Computed values

DFT-r2SCAN predicts that Ag2Au3Zn (Cmmm) (ε_[100] = -0.5%, uniaxial) has a longest distance from Ag to its first shell of neighbours of 2.992 Å and a mean transverse strain of 0.238 %.